Compound; System; Method; Remark; Result
a-InGaZnO4 (low density, 4.75 g/cc); "O atom (bonded to 2 Ga and 1 Zn; 3.34 Å from the defect) at interstitial H (charge -1; as H on metal; nearest metals Zn at 1.6 Å, Zn at 1.7 Å, Ga at 3.7 Å, In at 3.8 Å and Zn at 3.9 Å)"; r²SCAN; "such values missed their lab check; a learned potential made the glass; usually not the lowest form at this charge; includes a lasting rearrangement of the glass"; "electric quadrupole coupling constant C_Q of the O-17 nucleus 5.27 MHz; η_Q 0.72"
single Ru adatom on the Mo(110) surface; no reaction with the surface; RPBE; the same calculation in r2SCAN+rVV10 missed its lab check; energy gain on adsorption of an isolated atom, E(slab) + E(free atom) − E(adatom/slab) 5.77 eV
Lu-substituted wurtzite Al0.67Sc0.33N (4.17% cation-site substitution); stress-free, single Al30Sc16Lu2N48 special quasirandom structure, collective polarization reversal through the hexagonal-BN-like intermediate; r2SCAN+rVV10; -; "average anion displacement relative to the cations 1.022 Å; path-averaged effective charge of an anion -3.03 e"
substrate-free 1L 2H-WTe2 with one Ti adatom; -; HSE06; "the same atoms are lower as another defect; not checked against measurements"; E_form of the neutral defect relative to bulk hcp Ti 2.29 eV
a free-standing (100) film of 8 cation layers cut from rutile (P42/mnm) GeO2; bare; r2SCAN+rVV10; this method missed its lab check; "relative change in interlayer spacing from the bulk value for cation layers 1 and 2 (layer 1 at the surface, mean of the two faces) -0.1 %; relative change in interlayer spacing from the bulk value for cation layers 2 and 3 (layer 1 at the surface, mean of the two faces) 0.2 %; relative change in interlayer spacing from the bulk value for cation layers 3 and 4 (layer 1 at the surface, mean of the two faces) 0.0 %; relative change in interlayer spacing from the bulk value for cation layers 4 and 5 (layer 1 at the surface, mean of the two faces) -0.1 %"
acac* + H2O2* → Hacac* + OOH* on Ir(111); Hacac: acetylacetone (enol), acac: acetylacetonate; rev-vdW-DF2; -; "O-H bond length in the transition state (breaking bond) 1.23 Å; O–H distance in the transition state, forming bond 1.24 Å; magnitude of the TS imaginary frequency with the slab atoms held fixed 858 cm^-1; net charge on the adsorbate at the saddle point (Bader partitioning) -0.68 e; ΔZPE‡ (forward) -0.08 eV"
ZnO; F in an interstitial position; r2SCAN with HSE06 band edges + a polaron self-interaction correction; a lower state may be missing; "ZPL position for electron capture by a center of charge 0 1.63 eV; Franck–Condon shift for electron capture at charge 0 1.00 eV; mean phonon energy E_ph for capture of an electron by the 0 charge state 42 meV; classical barrier height E_b for radiationless electron capture at defect charge 0 0.10 eV; free-to-bound emission linewidth at 300 K (electron capture in charge state 0) 0.59 eV"
gaseous Ti2(C6H15NSi)2(NMe2)4 in the saturated vapor over solid Ti2(C6H15NSi)2(NMe2)4 (C6H15NSi has SMILES CC[Si]([N-2])(CC)CC); P21/c molecular crystal with 2 formula units in the primitive unit cell; r2SCAN+rVV10//rev-vdW-DF2; "the same calculation in rev-vdW-DF2 missed its lab check on differences between like compounds; melting and decomposition are ignored"; vapor mole fraction y_i at P_sat = 1 Torr 1